Simulation summary

According to r²SCAN+rVV10, the reaction NiCp2 → Ni(C5H5)* + C5H5* (NiCp2 = bis(cyclopentadienyl)nickel) at a full inhibitor layer of aniline (bound by aniline → C6H6N* + ½ H2; 1.9 per nm²), less one molecule per cell, on Ru(0001) (clean surface) (in-plane cell area 1.57 nm²) (remark: not checked against measurements; a higher saddle may lie on the way; from a constrained structure, not a true saddle) has a ΔE‡ relative to the separated reactants of -3.14 eV, a transition-state energy relative to the adsorbed state of 0.15 eV and a ΔETS, inhibited minus uninhibited surface, each at its best site of 0.39 eV.
According to rev-vdW-DF2//r²SCAN+rVV10, the reaction [C2H6N]* + MoO2Br2 → Br* + [C2H6N]MoO2Br* at a full inhibitor layer of bis(dimethylamino)dimethylsilane (bound by SiMe2(NMe2)2 → SiC4H12N* + C2H6N*; 1.3 per nm²) on bare W(110) (1.48 nm² cell) (remark: not checked against measurements) has a ΔE‡ relative to the separated reactants of -3.14 eV, a reaction energy to the adsorbed products, relative to the separated reactants of -3.85 eV and an energy of the separated products relative to the separated reactants of -0.60 eV.
At the ωB97M-V//r²SCAN+rVV10 level, the reaction O-H* + ZnEt2 → O-ZnEt* + C2H6 (ZnEt2 = diethylzinc) at a full inhibitor layer of butanethiol (bound by BuSH + OH* → C4H9S* + H2O; 3.3 per nm²), less one molecule per cell, on amorphous HfO2 with 6.7 OH/nm² (in-plane cell area 1.19 nm²) (remark: not checked against measurements; one patch of a glass that a learned potential made) shows a ΔE‡ relative to the separated reactants of -0.07 eV, a transition-state energy relative to the adsorbed state of 0.73 eV, a ΔETS, inhibited minus uninhibited surface, each at its best site of 0.19 eV, a reaction energy to the adsorbed products, relative to the separated reactants of -2.15 eV and an energy of the separated products relative to the separated reactants of -1.68 eV.
At the r²SCAN+rVV10 level, the reaction GaCl3 → GaCl2* + Cl* at a full inhibitor layer of aniline (bound by aniline → C6H6N* + ½ H2; 4.5 per nm²) on bare TiN(100) (1.78 nm² cell) (remark: not checked against measurements; from a constrained structure, not a true saddle; other bonds change too; the top may be a constrained point on the way into the layer) shows a ΔE‡ relative to the separated reactants of 0.13 eV and a ΔETS, inhibited minus uninhibited surface, each at its best site of 3.18 eV.
At the r²SCAN+rVV10 level, the reaction [C2H3O2]* + Ru(chd)(CO)3 → [C2H3O2]Ru(chd)(CO)2* + CO (Ru(chd)(CO)3 = tricarbonyl(1,3-cyclohexadiene)ruthenium) at a full inhibitor layer of acetic acid (bound by AcOH → C2H3O2* + ½ H2; 6.7 per nm²) on Cu(111) (clean surface) (in-plane cell area 1.48 nm²) (remark: not checked against measurements; an unconfirmed saddle) shows a ΔE‡ relative to the separated reactants of 1.80 eV and a transition-state energy relative to the adsorbed state of 2.21 eV.
At the r²SCAN+rVV10 level, the reaction O-[C10H23Si]* + MoCl5 → O-MoCl4* + [C10H23Si]Cl at a full inhibitor layer of (dimethylamino)dimethyl(octyl)silane (bound by SiMe2(nOct)(NMe2) + H* → SiC10H23* + C2H7N; 2.8 per nm²) on amorphous SiO2 with 4.1 OH/nm² (in-plane cell area 1.45 nm²) (remark: not checked against measurements; one patch of a glass that a learned potential made; the slab has a lower form) shows a ΔE‡ relative to the separated reactants of 1.58 eV, a transition-state energy relative to the adsorbed state of 2.41 eV, a reaction energy to the adsorbed products, relative to the separated reactants of 0.60 eV and an energy of the separated products relative to the separated reactants of 0.50 eV.